## bare InP(110), etch step *InF + F2(g) → *InF-F + F (on 1 P), where F is shared with In (F2 splitting its F-F bond; once the site has reacted with 1 F2), 1.47 nm² cell
r2SCAN+rVV10 results
remark: the saddle covers only a later part of the step
In-F separation at the saddle point (bond formed in the reaction): 3.06 Å
F–F distance at the saddle point, bond broken by the reaction: 2.74 Å
lower bound on the imaginary frequency of the transition state: 69 cm-1